Calculated properties

non-crystalline InGaZnO<sub>4</sub>, Ga atom (bonded to 6 O; 3.92 Å from the defect) at interstitial H (charge +1; as a hydroxyl; nearest metals Ga at 2.3 Å, In at 2.6 Å, Ga at 2.6 Å, Zn at 2.7 Å and Ga at 2.9 Å) by HSE06 on r2SCAN geometries (remark: such values missed their lab check; a learned potential made the glass) → quadrupole coupling C_Q of ⁷¹Ga -7.1 MHz